PBEsol ΔSCF on r²SCAN+rVV10 geometries predicts that an F atom (bonded to Mo, and to Hf of the surface; accepting an H bond from O; F-Mo 2.12 Å, F-surface Hf 2.16 Å; one of 2 alike) of intact adsorbed MoF6 on (-111)-oriented monoclinic HfO₂ with a hydroxylated surface holding 2.3 terminal OH, 2.3 bridged OH and 2.3 H₂O per square nanometre (adsorbed at an areal density of 0.76/nm²) (remark: not checked against measurements; a bond of the surface opens) has a F 1s binding energy shift relative to F bonded to Mo in gas-phase MoF₆ of -3.55 eV.